Computed values

| Crystal | Case | Functional | Remark | Result |
|---|---|---|---|---|
| amorphous SiO2 with 4.1 OH per nm² | reaction Mo(CO)6 → Mo(CO)5* + CO at a full inhibitor layer of bis(dimethylamino)dimethylsilane (bound by SiMe2(NMe2)2 + H* → SiC4H12N* + C2H7N; 2.1 per nm²), 1.45 nm² cell, gas at 10 Pa | transition-state theory on optB88-vdW//r2SCAN+rVV10 | not checked against measurements; one patch of a glass that a learned potential made; the slab has a lower form; with estimated vibrations | Arrhenius activation energy of the reaction from the adsorbed state (250 °C) 1.57 eV; log10 of the rate constant of the reaction from the adsorbed state in s⁻¹ (250 °C) -2.6; log10 of the reverse rate constant in s⁻¹ (250 °C) 9.8; Arrhenius activation energy of desorption of the gaseous product (250 °C) 0.09 eV; log10 of the rate constant of desorption of the gaseous product in s⁻¹ (250 °C) 12.7; log10 of the reaction probability per collision (250 °C) -12.8 |
| hydroxylated m-ZrO2(-111), bridging OH coverage 4.5 nm⁻² | reaction O-H* + Ru(EtCp)2 → O-Ru(EtCp)* + EtCpH (Ru(EtCp)2 = bis(ethylcyclopentadienyl)ruthenium) at a full inhibitor layer of acetylacetone (enol) (bound by Hacac + OH* → C5H7O2* + H2O; 3.0 per nm²), supercell area 1.33 nm², p_gas = 10 Pa | transition-state theory on r2SCAN+rVV10 | not checked against measurements; from a constrained structure, not a true saddle; with estimated vibrations | Arrhenius activation energy of the reaction from the adsorbed state (250 °C) 5.37 eV; log10 of the prefactor of the reaction from the adsorbed state in s⁻¹ (250 °C) 12.5; log10 of the rate constant of the reaction from the adsorbed state in s⁻¹ (250 °C) -39.3; log10 of the reaction probability per collision (250 °C) -51.8 |
| bare W(110) | reaction MoF6 → MoF5* + F* at a full inhibitor layer of aniline (bound by aniline → C6H6N* + ½ H2; 2.0 per nm²), 1.48 nm² cell, gas at 10 Pa | transition-state theory on rev-vdW-DF2//r2SCAN+rVV10 | not checked against measurements; an unconfirmed saddle; with estimated vibrations | Arrhenius activation energy of the reaction from the adsorbed state (400 °C) 0.36 eV; log10 of the rate constant of the reaction from the adsorbed state in s⁻¹ (400 °C) 10.5; log10 of the reaction probability per collision (400 °C) 0.0 |
| bare (0001) face of ruthenium | reaction SiMe3(OMe) → C4H11OSi* + H* (by C-H scission; SiMe3(OMe) = methoxytrimethylsilane), supercell area 1.01 nm², p_gas = 10 Pa | transition-state theory on rev-vdW-DF2//r2SCAN+rVV10 | this method missed its lab check on sticking probabilities | Arrhenius activation energy of the reaction from the adsorbed state (250 °C) 0.29 eV; log10 of the rate constant of the reaction from the adsorbed state in s⁻¹ (250 °C) 9.7; log10 of the reverse rate constant in s⁻¹ (250 °C) 2.1; log10 of the reaction probability per collision (250 °C) -1.6 |
| amorphous HfO2 surface bearing 6.7 OH groups per nm² | reaction O-H* + Hf(MeCp)2Me2 → O-Hf(MeCp)2Me* + CH4 (Hf(MeCp)2Me2 = dimethylbis(methylcyclopentadienyl)hafnium) at a full inhibitor layer of bis(dimethylamino)dimethylsilane (bound by SiMe2(NMe2)2 + H* → SiC4H12N* + C2H7N; 1.7 per nm²), less one molecule per cell,, supercell area 1.19 nm², p_gas = 10 Pa | transition-state theory on r2SCAN+rVV10 | not checked against measurements; one patch of a glass that a learned potential made; with estimated vibrations | Arrhenius activation energy of the reaction from the adsorbed state (250 °C) 0.97 eV; log10 of the prefactor of the reaction from the adsorbed state in s⁻¹ (250 °C) 11.5; log10 of the rate constant of the reaction from the adsorbed state in s⁻¹ (250 °C) 2.2; log10 of the reverse rate constant in s⁻¹ (250 °C) -8.8; Arrhenius activation energy of desorption of the gaseous product (250 °C) 0.17 eV; log10 of the prefactor of desorption of the gaseous product in s⁻¹ (250 °C) 12.9 |
| amorphous Al2O3 surface bearing 7.2 OH groups per nm² | reaction OH* + PhSH → SPh* + H2O (PhSH = benzenethiol), supercell area 1.11 nm², p_gas = 10 Pa | transition-state theory on rev-vdW-DF2//r2SCAN+rVV10 | this method missed its lab check on sticking probabilities; a lower path may exist; one patch of a glass that a learned potential made; the slab has a lower form | Arrhenius activation energy of the reaction from the adsorbed state (250 °C) 0.81 eV; log10 of the rate constant of the reaction from the adsorbed state in s⁻¹ (250 °C) 3.4; log10 of the reverse rate constant in s⁻¹ (250 °C) 11.4; log10 of the reaction probability per collision (250 °C) -5.9 |
| β-Si3N4(0001) with 6.0 OH and 6.0 NH per nm² | reaction O-H* + MoF6 → O-MoF5* + HF, 1.50 nm² cell, gas at 10 Pa | transition-state theory on r2SCAN+rVV10 | this method missed its lab check on sticking probabilities; includes a surface proton's move; the slab has a lower form | Arrhenius activation energy of the reaction from the adsorbed state (250 °C) 1.01 eV; log10 of the prefactor of the reaction from the adsorbed state in s⁻¹ (250 °C) 13.2; log10 of the rate constant of the reaction from the adsorbed state in s⁻¹ (250 °C) 3.4 |
| Cu2O(100) with 5.6 bridging OH/nm² (model of native copper oxide) | reaction O-H* + HfCl4 → O-HfCl3* + HCl at a full inhibitor layer of butylphosphonic acid (bound by BuPO3H2 + OH* → PC4H10O3* + H2O; 5.6 per nm²), less one molecule per cell,, supercell area 1.43 nm², p_gas = 10 Pa | transition-state theory on HSE06-D3(BJ)//r2SCAN+rVV10 | not checked against measurements; from a constrained structure, not a true saddle; the reference layer relaxed to a lower form; the true top may be higher; with estimated vibrations | Arrhenius activation energy of the reaction from the adsorbed state (250 °C) 1.21 eV; log10 of the rate constant of the reaction from the adsorbed state in s⁻¹ (250 °C) 0.9; log10 of the reaction probability per collision (250 °C) -10.9 |
| clean (100)-oriented TiN surface | reaction Ru(dmbd)(CO)3 → Ru(dmbd)(CO)2* + CO* (Ru(dmbd)(CO)3 = tricarbonyl(2,3-dimethylbutadiene)ruthenium) at a full inhibitor layer of acetic acid (bound by AcOH → C2H3O2* + ½ H2; 5.6 per nm²), supercell area 1.78 nm², p_gas = 10 Pa | transition-state theory on rev-vdW-DF2//r2SCAN+rVV10 | not checked against measurements; from a constrained structure, not a true saddle; its electronic state is in doubt; with estimated vibrations | Arrhenius activation energy of the reaction from the adsorbed state (250 °C) 3.47 eV; log10 of the rate constant of the reaction from the adsorbed state in s⁻¹ (250 °C) -21.7 |
| bare (111) face of copper | reaction Ru(EtCp)2 → C14H17Ru* + H* (by C-H scission; Ru(EtCp)2 = bis(ethylcyclopentadienyl)ruthenium) at a full inhibitor layer of butanethiol (bound by BuSH → C4H9S* + ½ H2; 6.1 per nm²), supercell area 1.48 nm², p_gas = 10 Pa | transition-state theory on rev-vdW-DF2//r2SCAN+rVV10 | not checked against measurements; a surface atom is drawn up, over an unknown barrier; from a constrained structure, not a true saddle; with estimated vibrations | Arrhenius activation energy of the reaction from the adsorbed state (250 °C) 3.20 eV; log10 of the rate constant of the reaction from the adsorbed state in s⁻¹ (250 °C) -16.9; log10 of the reaction probability per collision (250 °C) -32.2 |
| bare (110) face of molybdenum | reaction Mo(cht)(CO)3 → Mo(cht)(CO)2* + CO* (Mo(cht)(CO)3 = tricarbonyl(cycloheptatriene)molybdenum) at a full inhibitor layer of bis(dimethylamino)dimethylsilane (bound by SiMe2(NMe2)2 → SiC6H17N2* + ½ H2; 2.0 per nm²), supercell area 1.54 nm², p_gas = 10 Pa | transition-state theory on optB88-vdW//r2SCAN+rVV10 | not checked against measurements; from a constrained structure, not a true saddle; the inhibitors move aside, over an unknown barrier; the rate leaves out the wait in a deeper state, so may be far too fast; the top may be a constrained point on the way into the layer; with estimated vibrations | Arrhenius activation energy of the reaction from the adsorbed state (250 °C) 0.95 eV; log10 of the rate constant of the reaction from the adsorbed state in s⁻¹ (250 °C) 1.5; log10 of the reverse rate constant in s⁻¹ (250 °C) -14.7; log10 of the reaction probability per collision (250 °C) -9.4 |